Simulation summary

Crystal	Symmetry	Theory	Remark	Theoretical energy band gap [eV]	observed
SrIn₂I₄	#12	hybrid DFT (HSE06)	-	2.8	-
Ba₂PtP₂	#12	hybrid DFT (HSE06)	-	0.0	-
Er₂Ti₂O₅S₂	#139	hybrid DFT (HSE06)	4f levels left out	1.8	band gap 1.94 eV
EuAsO2Br	P21/m	DFT (r2SCAN)	-	0.6	-